First-principles data

Compound & Symmetry & Case & experimental value & Method & Remark & Result \\
\hline
AgPb & Pm-3m & neutral Pb vacancy, 32-atom cell, Ag-rich & - & PET-MAD-S 1.6 (machine-learned potential) & - & E$_{f}$ 0.36 eV \\
Ge7Si5 & P1 & neutral Si vacancy (next to 4 Ge), 36-atom cell, Ge-rich & - & PBEsol & - & E$_{f}$ 2.64 eV \\
Al$_{3}$InC$_{2}$O$_{2}$ & P3m1, No. 156 & - & - & SevenNet-0 (machine-learned potential) & - & mean atomic volume 12.8 A^3/atom \\
monoclinic NaOH(010) surface & - & 8.4 Å slab & - & SevenNet-l3i5 (machine-learned potential) & doubtful & specific surface energy 0.40 J/m² \\
SnGeO$_{4}$(001) surface & P2$_{1}$/c, No. 14 & 9.8 Å slab & - & RPBE & doubtful: it includes the strain energy of another functional's geometry & specific surface energy 1.11 J/m² \\
Ga$_{3}$AlAs$_{4}$ & Pm, No. 6 & - & - & PBEsol & - & mean atomic volume 22.7 A^3/atom \\
orthorhombic PtSi & - & neutral Si antisite on the Pt site ($\mathrm{Si_{Pt}}$), 32-atom simulation cell & - & PBEsol & - & near-Fermi-level density of states (DOS, window half-width ≈ 0.4 eV) 0.284 states/eV per atom \\
In$_{3}$AsSb$_{2}$ & P$\bar{3}$m1, No. 164 & P replacing As ($\mathrm{P_{As}}$), substituted fraction x = 1/4 & - & PBEsol & - & substitution energy 0.12 eV \\
WMoTe$_{3}$S & - & isolated sheet & - & rSCAN & doubtful: it includes the strain energy of another functional's geometry & enthalpy of mixing from the two-dimensional end members WMoTe$_{4}$ and WMoS$_{4}$ of the same structure type -15.73 meV atom⁻¹ \\
TiV$_{3}$Mn$_{4}$B$_{4}$ & Amm2, No. 38 & - & - & SevenNet-l3i5 (machine-learned potential) & - & heat of formation -0.53 eV atom⁻¹ \\
Al2In2GaAs2Sb3 & Pm & - & - & revTPSS & doubtful: it includes the strain energy of another functional's geometry & heat of formation -0.13 eV atom⁻¹ \\
K$_{2}$PtBr$_{4}$ & P4/mmm, No. 123 & neutral Pt monovacancy ($\mathrm{V_{Pt}}$), +2.4% biaxial strain in the (001) plane of the ordered structure, 28-atom supercell, referenced to the pure elements & - & MACE-MPA-0 (machine-learned potential) & - & E$_{f}$ 1.49 eV \\
cubic Ag$_{2}$O(111) surface & Pn$\bar{3}$m, No. 224 & 8.1 Å slab & bulk Ag2O (Pn-3m): band gap = 1.2 eV (300 K) & HSE06 & - & computed band-gap energy 1.59 eV \\
FeCoNi$_{2}$(110) surface & Pmmm, No. 47 & 6.0 Å slab & - & PBEsol & - & average nearest-neighbor distance ⟨d$_{NN}$⟩ 2.399 Å; extent of the slab's atomic coordinates along the surface normal 4.104 Å; minimum distance between any two atoms 2.382 Å \\
TiGeSi$_{2}$N$_{4}$O$_{2}$ & P1, No. 1 & - & - & PBE+U & - & CBM effective mass 2.04 m0 \\
NbSiC2 & R3m & - & - & optB88-vdW & - & near-Fermi-level density of states (DOS, window half-width ≈ 0.4 eV) 0.418 states/eV per atom \\
ZrNi$_{4}$Zn & F$\bar{4}$3m, No. 216 & neutral Ni antisite on the Zr site ($\mathrm{Ni_{Zr}}$), 24-atom simulation cell & - & PBEsol & - & mean radial displacement of the defect's first coordination shell (positive outward) -0.065 Å; maximum displacement of a host atom from its unrelaxed position 0.225 Å \\
BiSb$_{3}$Se$_{2}$Te$_{4}$ & Cm, No. 8 & isolated sheet, thickness of 2 layers & - & HSE06 & doubtful & ionization potential 4.91 eV \\
Ti4GaAl3 & Cmmm & neutral Al vacancy (next to 2 Al, 2 Ga and 8 Ti), 32-atom cell & - & PBE & - & near-Fermi-level density of states (DOS, window half-width ≈ 0.4 eV) 0.874 states/eV per atom \\
Mn$_{2}$Sb(100) surface & P4/nmm, No. 129 & 3.9 Å slab & - & PBEsol & not the ground state; doubtful & degree of spin polarisation around E$_{F}$ -33.70 % \\
fluorite-type ScH$_{2}$(110) surface & - & 6.7 Å slab & - & PBEsol & - & near-Fermi-level density of states (DOS, window half-width ≈ 0.2 eV) 0.277 states/eV per atom \\
LaPdRuSn$_{2}$ & I$\bar{4}$m2, No. 119 & - & - & PET-MAD-S 1.6 (machine-learned potential) & without LO-TO splitting & ω$_{max}$(Γ) 211 cm^-1 \\
Na3Y3Se2S4 & P-1 & - & - & r²SCAN & - & mean atomic volume 23.6 A^3/atom \\
Sb$_{4}$As$_{3}$Br$_{3}$ & C2/m, No. 12 & - & - & PBE+D3(BJ) & - & mean atomic volume 27.7 A^3/atom \\